Computed values

Na2MnSnI6 (space group R3)
functional: B1WC
mean atomic volume: 36 Å^3/atom

Co4Al2InGe (space group Pmmm)
functional: r²SCAN
DOS near E_F (about ±0.4 eV): 0.401 states/eV per atom
spin polarisation near the Fermi level: 15.91 %
maximum zone-centre phonon frequency ω_max of the modelled cell: 327.1 cm-1
largest local magnetic moment (spin contribution): 0.909 μ_B
mixing energy relative to Co4Al3Ge and Co4In3Ge in the Pmmm structure: 40.40 meV atom⁻¹

Zr2Sn3S7Se3 (space group P3m1)
functional: rVV10
calculated density: 4.558 g/cm3
average distance from each atom to its closest neighbor: 2.640 Å
lattice constant a: 3.769 Å
unit cell dimension c: 29.61 Å
mean distance between the zirconium site and the 6 closest atoms: 2.658 Å

Ba2MgTe2I2 (space group I4/mmm)
functional: r²SCAN
effective mass of electrons: 0.37 m0

SbInF6 (space group R-3), constrained to the SbRhF6 lattice
functional: G0W0+BSE
binding energy of the lowest Q = 0 exciton: 0.974 eV
lowest bright exciton energy: 4.901 eV
refractive index at λ = 589 nm from the Bethe–Salpeter equation: 1.749

LiRh2Mg (space group Fm-3m)
functional: HSE06
ΔE_f: -0.3 eV/atom

InAl4N5 (space group I-4)
functional: optB88-vdW
remark: doubtful: it includes the strain energy of another functional's geometry
ΔE_f: -1.4 eV/atom

Zr2MoIn (space group P4/mmm)
functional: HSE06
Debye temperature Θ_D from the average sound velocity: 291.4 K

ZrTe (zirconium monotelluride) (space group P-6m2), +1.5% [11-20] uniaxial strain, lateral dimensions fixed
functional: r²SCAN
remark: without LO-TO splitting
top zone-centre optical mode: 200 cm-1

B3 beryllium sulfide, (110) plane strained biaxially by +2%, remaining dimensions unchanged
functional: GLLB-SC
theoretical lowest direct band-gap energy E_dir: 7.276 eV

TiMnRhPb (space group F-43m)
functional: MACE-MPA-0 (machine-learned potential)
remark: without LO-TO splitting
top zone-centre optical mode: 197 cm-1

LuGaTe3 (space group Cmc21)
functional: HSE06+D3(BJ)
effective mass of electrons: 0.26 m0